Computed values

Q: What does PBE give for monoclinic Cd₂SeSO₈ in Pm?
A: The a is 4.992 Å, the b-axis length is 6.611 Å and the unit-cell parameter c is 5.013 Å.

Task: estimate the r²SCAN+SOC result for a (112̄0) slab of rhombohedral SnGeSeTe in R3m (6.3 Å slab) (remark: doubtful: it includes the strain energy of another functional's geometry).
Answer: E_surf 0.34 J/m2

Task: estimate the PBEsol result for a neutral C-on-N antisite defect in trigonal Nb₂CN in P3̄m1 ((0001)-oriented, in-plane biaxial strain of +2%, supercell size 36 atoms).
Answer: electronic density of states near the Fermi level (within about 0.4 eV) 0.427 states/eV per atom

Task: estimate the HSE06@PBE result for a neutral In-on-Al antisite defect (site 1 of 2) in rhombohedral InGaAl₂O₆ in R3 (supercell of 40 atoms).
Answer: calculated widest DOS gap near the Fermi level EF 4.489 eV and calculated energy separation between the highest filled and lowest empty states 4.489 eV

Task: estimate the PBE result for a (100) slab of orthorhombic TiNbSi₂ in Immm (3.6 Å slab).
Answer: mean nearest-neighbor separation 2.541 Å, vertical distance between the film's topmost and bottommost nuclei 1.934 Å and shortest interatomic distance d_min 2.532 Å

Q: What does PBEsol give for a neutral vacancy on the Si sublattice (site 1 of 2) in orthorhombic GeSi₃O₈ in Cmmm (vs. pure elements, 24 atoms/cell) (remark: doubtful: it includes the strain energy of another functional's geometry)?
A: The E_f is 13.80 eV.

Q: What does PBEsol give for a (112̄0) slab of rhombohedral PTaC₂ in R3m (12.1 Å slab)?
A: The electron work function is 3.73 eV.

Q: What does PET-MAD-S 1.6 (machine-learned potential) give for a (010) slab of orthorhombic Ta₂VW₃ in Cmmm (4.5 Å slab)?
A: The E_surf is 3.07 J/m2.

Task: estimate the PET-OMat-S (machine-learned potential) result for monoclinic TaW₂Mo in C2/c.
Answer: formation energy -0.08 eV/atom

Q: What does PBE give for a (100) slab of monoclinic Co₂GeSi in P2₁ (9.1 Å slab)?
A: The mean nearest-neighbor separation is 2.340 Å, the vertical distance between the film's topmost and bottommost nuclei is 7.803 Å and the shortest interatomic distance d_min is 2.289 Å.

Task: estimate the PW91 result for a (110) slab of orthorhombic GeSiO₄ in C222₁ (10.0 Å slab).
Answer: EA 4.06 eV

Q: What does LDA give for a sheet of MoO2Br2?
A: The calculated widest DOS gap near the Fermi level EF is 0.478 eV and the calculated energy separation between the highest filled and lowest empty states is 0.478 eV.

Q: What does PBEsol give for a (010) slab of orthorhombic SnSiO₄ in Cmmm (16.1 Å slab)?
A: The E_surf is 1.29 J/m2.

Q: What does MS2 give for a neutral Nb interstitial in NbWTe4 in P-6m2 (24-atom cell, from the pure elements) (remark: doubtful: it includes the strain energy of another functional's geometry)?
A: The E_f is 0.87 eV.

Task: estimate the LDA result for an atomically thin sheet of trigonal vanadium disulfide in P3̄m1 (layer number N = 1).
Answer: electronic density of states near the Fermi level (within about 0.2 eV) 0.785 states/eV per atom

Q: What does PBE+D3(BJ) give for W2MoS3Se3 in Cm?
A: The calculated Eg^dir is 1.501 eV.

Q: What does PET-MAD-S 1.6 (machine-learned potential) give for AgAl in R-3m?
A: The formation energy is -0.03 eV/atom.

Q: What does r²SCAN+rVV10 give for a sheet of GaNbS2Se2 in Pm (1 layer) (remark: doubtful)?
A: The EA is 5.39 eV.

Task: estimate the LDA result for monoclinic In₂Al₅AsSb₃P₃ in Cm (remark: doubtful: it includes the strain energy of another functional's geometry).
Answer: formation energy -0.31 eV/atom

Task: estimate the PBE result for a neutral Zr-on-Ti antisite defect in trigonal ZrTi₂N₃ in P3̄m1 (supercell of 24 atoms).
Answer: electronic density of states near the Fermi level (within about 0.4 eV) 0.380 states/eV per atom

When bulk SiC (2H, P63mc) is measured, the band gap is 3.2 eV.
Q: What does PBEsol give for a (112̄0) slab of 2H-silicon carbide (H-capped slab of thickness 12.3 Å)?
A: The calculated band gap is 2.50 eV.

Task: estimate the LDA result for an atomically thin sheet of 3R-molybdenum diselenide (layer number N = 1).
Answer: hole effective mass mh* harmonically averaged over directions 0.657 m₀

Q: What does PET-OMat-S+D3(BJ) (machine-learned potential) give for triclinic Cd₄ZnHgSSe₅ in P1?
A: The isotropic shear modulus μ (Hill approximation) is 15.40 GPa, the Hill Young's modulus EH is 42.06 GPa, the maximum zone-centre vibrational frequency of the computational cell is 275.9 cm⁻¹, the mixing enthalpy with respect to Cm Cd₄Hg₂SSe₅ and Cm Cd₄Zn₂SSe₅ is -1.813 meV/atom, the Poisson's ratio νH in the Hill approximation is 0.365 and the polycrystalline longitudinal elastic wave velocity vl is 3.531 km s⁻¹.

Q: What does PBE give for Cd at the Li position in trigonal RbLi₂H₃ in P3̄m1 (substituted fraction x = 1/8)?
A: The ΔE_sub is 1.83 eV.